Simulation summary

Q: What does PBEsol ΔSCF on r2SCAN+rVV10 geometries give for a surface Cu atom (bonded to 7 Cu, and to Si of the adsorbate; level with the adsorbate-free surface's top heavy atom; one of 2 alike) beside the adsorbed product of the step SiH2Cl2 → SiH2Cl* + Cl* on bare Cu(110) surface (surface concentration Γ = 0.93 nm⁻²) (remark: its lab check passed, but had no case like this; the product may have lower forms)?
A: The binding energy of the Cu 2p3/2 photoemission line (zero at the Fermi level, calibrated using one measured line) is 932.57 eV and the Cu 2p3/2 BE shift from the substrate signal is -0.24 eV.